DFT results

tetragonal SrCaRh2Si2 (P4mm); r2SCAN; avg. Bader charge (Sr) 1.25 e; avg. Bader charge (Ca) 1.29 e; avg. Bader charge (Rh) -1.04 e; avg. Bader charge (Si) -0.23 e
orthorhombic Pt7Ag3 (Amm2); r2SCAN; avg. Bader charge (Pt) -0.12 e; avg. Bader charge (Ag) 0.27 e
Tl3InBr6 (P42/m); r2SCAN+rVV10; avg. Bader charge (Tl) 0.72 e; avg. Bader charge (In) 1.53 e; avg. Bader charge (Br) -0.61 e
orthorhombic Mg2Rh3Sn (Cmmm); r2SCAN; avg. Bader charge (Mg) 1.60 e; avg. Bader charge (Rh) -1.27 e; avg. Bader charge (Sn) 0.62 e
orthorhombic Y4Sb3S (Cmmm); r2SCAN+rVV10; avg. Bader charge (Y) 1.74 e; avg. Bader charge (Sb) -1.79 e; avg. Bader charge (S) -1.58 e
orthorhombic MoPt2Ge3 (Pmc2_1); r2SCAN; avg. Bader charge (Mo) 0.57 e; avg. Bader charge (Pt) -0.70 e; avg. Bader charge (Ge) 0.28 e
tetragonal Ni5RuZn4 (P4/mmm); r2SCAN; avg. Bader charge (Ni) -0.18 e; avg. Bader charge (Ru) -0.02 e; avg. Bader charge (Zn) 0.22 e
orthorhombic TaVMo6 (Cmmm); r2SCAN; avg. Bader charge (Ta) 0.57 e; avg. Bader charge (V) 0.76 e; avg. Bader charge (Mo) -0.22 e
BaAuZnGa2 (I-4m2); r2SCAN; avg. Bader charge (Ba) 1.27 e; avg. Bader charge (Au) -0.95 e; avg. Bader charge (Zn) -0.08 e; avg. Bader charge (Ga) -0.12 e
monoclinic ZnV3O8 (P2_1/m); r2SCAN+U; avg. Bader charge (Zn) 1.48 e; avg. Bader charge (V) 2.27 e; avg. Bader charge (O) -1.04 e
tetragonal BaBi4O6Br2 (I4/mmm); r2SCAN+rVV10; avg. Bader charge (Ba) 1.59 e; avg. Bader charge (Bi) 1.80 e; avg. Bader charge (O) -1.25 e; avg. Bader charge (Br) -0.66 e
monoclinic Ca2ScNbO6 (P2_1/c); r2SCAN; avg. Bader charge (Ca) 1.60 e; avg. Bader charge (Sc) 2.10 e; avg. Bader charge (Nb) 2.86 e; avg. Bader charge (O) -1.36 e
trigonal La3Bi2Se (P-3m1); r2SCAN+rVV10; avg. Bader charge (La) 1.55 e; avg. Bader charge (Bi) -1.58 e; avg. Bader charge (Se) -1.49 e
monoclinic Ti2Mo4Al3C3 (C2/c); r2SCAN; avg. Bader charge (Ti) 1.43 e; avg. Bader charge (Mo) 0.37 e; avg. Bader charge (Al) 0.15 e; avg. Bader charge (C) -1.60 e
orthorhombic La2GeBi (Cmcm); r2SCAN+rVV10; avg. Bader charge (La) 1.43 e; avg. Bader charge (Ge) -1.29 e; avg. Bader charge (Bi) -1.56 e
orthorhombic Mn4GeAs3 (Pmm2); r2SCAN; avg. Bader charge (Mn) 0.81 e; avg. Bader charge (Ge) -0.61 e; avg. Bader charge (As) -0.88 e
RbLi2As (Pmmn); r2SCAN+rVV10; avg. Bader charge (Rb) 0.70 e; avg. Bader charge (Li) 0.85 e; avg. Bader charge (As) -2.40 e
tetragonal Sc2Fe5AlB2 (P4/mbm); r2SCAN; avg. Bader charge (Sc) 1.50 e; avg. Bader charge (Fe) -0.39 e; avg. Bader charge (Al) 0.83 e; avg. Bader charge (B) -0.93 e
orthorhombic IrGe2 (Cmce); r2SCAN; avg. Bader charge (Ir) -0.93 e; avg. Bader charge (Ge) 0.47 e
cubic NaRa4Bi3O12 (Im-3m); r2SCAN; avg. Bader charge (Na) 0.89 e; avg. Bader charge (Ra) 1.64 e; avg. Bader charge (Bi) 2.55 e; avg. Bader charge (O) -1.26 e
orthorhombic Tm3Cu4Ge4 (Immm); r2SCAN; avg. Bader charge (Tm) 1.60 e; avg. Bader charge (Cu) -0.24 e; avg. Bader charge (Ge) -0.96 e
trigonal RbTlUCl6 (P-31c); r2SCAN+U; avg. Bader charge (Rb) 0.90 e; avg. Bader charge (Tl) 0.78 e; avg. Bader charge (U) 2.44 e; avg. Bader charge (Cl) -0.69 e
tetragonal CaNiAgGe (P4/nmm); r2SCAN; avg. Bader charge (Ca) 1.39 e; avg. Bader charge (Ni) -0.32 e; avg. Bader charge (Ag) -0.44 e; avg. Bader charge (Ge) -0.63 e
La2Pd3ZnAl4 (P-4m2); r2SCAN; avg. Bader charge (La) 1.53 e; avg. Bader charge (Pd) -2.35 e; avg. Bader charge (Zn) -0.93 e; avg. Bader charge (Al) 1.23 e
cubic Tl2AgInF6 (Fm-3m); r2SCAN; avg. Bader charge (Tl) 0.90 e; avg. Bader charge (Ag) 0.81 e; avg. Bader charge (In) 2.16 e; avg. Bader charge (F) -0.79 e
rhombohedral Mg4AuSn (R-3m); r2SCAN; avg. Bader charge (Mg) 1.48 e; avg. Bader charge (Au) -3.13 e; avg. Bader charge (Sn) -2.80 e
orthorhombic BaIn2Ga4 (Immm); r2SCAN; avg. Bader charge (Ba) 1.17 e; avg. Bader charge (In) 0.10 e; avg. Bader charge (Ga) -0.34 e
Ca(NH3BH3)2(BH4)2 (Aea2); r2SCAN+rVV10; avg. Bader charge (Ca) 1.60 e; avg. Bader charge (B) 1.86 e; avg. Bader charge (N) -1.31 e; avg. Bader charge (H) -0.32 e
tetragonal Nb5Ga3 (I4/mcm); r2SCAN; avg. Bader charge (Nb) 0.59 e; avg. Bader charge (Ga) -0.99 e
orthorhombic MgMn4P2 (Cmmm); r2SCAN; avg. Bader charge (Mg) 1.59 e; avg. Bader charge (Mn) 0.28 e; avg. Bader charge (P) -1.36 e
tetragonal LaCo4 (I4/mmm); r2SCAN; avg. Bader charge (La) 1.45 e; avg. Bader charge (Co) -0.36 e
orthorhombic La2Mo2O7 (Pnnm); r2SCAN+U; avg. Bader charge (La) 2.20 e; avg. Bader charge (Mo) 2.27 e; avg. Bader charge (O) -1.28 e